First-principles data

According to GGA-PBE, TaCrMoC3 (space group P3m1) has a magnetic moment per atom of 0.3 μB per atom.
According to GGA-PBEsol, Zr2HfO6 (space group Immm) has an atomic volume of 11 Å³ per atom.